DFT results

r2SCAN+rVV10 gives Rb2Pt3CmS6 (Fmmm) a SOC-corrected formation energy of -1.113 eV/atom and a N(E<sub>F</sub>) including spin-orbit coupling of 0.22 per eV per atom.
r2SCAN+rVV10 gives CmAs (Fm-3m) a SOC-corrected formation energy of -1.609 eV/atom and a N(E<sub>F</sub>) including spin-orbit coupling of 0.10 per eV per atom.
r2SCAN gives BiCmRu<sub>2</sub>O<sub>7</sub> (Imma) a SOC-corrected formation energy of -1.705 eV/atom and a N(E<sub>F</sub>) including spin-orbit coupling of 0.20 per eV per atom.
r2SCAN gives Ce<sub>5</sub>CmN<sub>6</sub> (C2/m) a SOC-corrected formation energy of -1.678 eV/atom and a N(E<sub>F</sub>) including spin-orbit coupling of 0.89 per eV per atom.
r2SCAN gives Cs<sub>4</sub>CmO<sub>5</sub> (I4) a SOC-corrected formation energy of -1.798 eV/atom and a N(E<sub>F</sub>) including spin-orbit coupling of 0.81 per eV per atom.
r2SCAN gives Ba<sub>2</sub>CmIrO<sub>6</sub> (Fm-3m) a SOC-corrected formation energy of -2.543 eV/atom and a N(E<sub>F</sub>) including spin-orbit coupling of 0.33 per eV per atom.
r2SCAN gives Ce<sub>5</sub>Cm<sub>3</sub>N<sub>8</sub> (R-3m) a SOC-corrected formation energy of -1.651 eV/atom and a N(E<sub>F</sub>) including spin-orbit coupling of 0.75 per eV per atom.